With r2SCAN shifted to the HSE06 gap, we obtain for RbK3As2O5 in Cm, monoclinic an index of refraction at 25° to the a-axis for a wavelength of 589 nm of 1.69, an index of refraction along b at a wavelength of 589 nm of 1.75 and a refractive index at 589 nm at 35° to the c axis of 1.78. With r2SCAN+U shifted to the HSE06 gap, we obtain for MgNiSnO(PO4)2 in Pnma, orthorhombic a refractive index along the a axis at 589 nm of 1.70, an index of refraction along b at a wavelength of 589 nm of 1.70 and a refractive index nc at 589 nm of 1.67. Calculations on Na2CuMnBr6 in P1 with r2SCAN+U+rVV10 shifted to the HSE06 gap yield a n(589 nm) at 38° from the b axis of 1.85, an index of refraction at 50° to the a-axis for a wavelength of 589 nm of 1.97 and an index of refraction at 41° to the a-axis for a wavelength of 589 nm of 2.12. With r2SCAN+rVV10 shifted to the HSE06 gap, we obtain for AgBiTe2 in Pnma a refractive index along the a axis at 589 nm of 5.28, an index of refraction along b at a wavelength of 589 nm of 5.51 and a refractive index nc at 589 nm of 5.68. Calculations on Cd3In2Se3S3 in R3, rhombohedral with r2SCAN+rVV10 shifted to the HSE06 gap yield an index of refraction at 589 nm for light polarized perpendicular to the c-axis of 2.59 and a refractive index nc at 589 nm of 2.76. Calculations on KSr2F6 in Immm, orthorhombic with r2SCAN shifted to the HSE06 gap yield a refractive index along the a axis at 589 nm of 1.42, an index of refraction along b at a wavelength of 589 nm of 1.57 and a refractive index nc at 589 nm of 1.41. Calculations on AgInGe2O6 in C2/c, monoclinic with r2SCAN shifted to the HSE06 gap yield an index of refraction at 38° to the a-axis for a wavelength of 589 nm of 1.94, an index of refraction along b at a wavelength of 589 nm of 1.99 and a refractive index at 589 nm at 47° to the c axis of 2.01. Calculations on Cs4La3NpS8 in R-3m, rhombohedral with r2SCAN+rVV10 shifted to the HSE06 gap yield an index of refraction at 589 nm for light polarized perpendicular to the c-axis of 2.44 and a refractive index nc at 589 nm of 2.16.